Simulation summary

Compound; Space group; Theory; Mass per unit volume [g/cm3]; E_coh [eV atom⁻¹]; N(EF) [per eV per atom]
TaV2; P63/mmc; DFT (PBE); 10.36; 6.42; 0.89